Simulation summary

formula	symmetry	case	functional	result
Sc3YB8	P6/mmm	V_Sc[0] center, 24-atom cell	r²SCAN	average outward displacement of the defect's nearest neighbors 0.016 angstrom; largest host-atom relaxation distance 0.044 angstrom
AlGaAs2	P3m1	-	HSEsol	calculated largest energy gap near the Fermi level 1.591 eV; calculated energy separation between the highest filled and lowest empty states 1.591 eV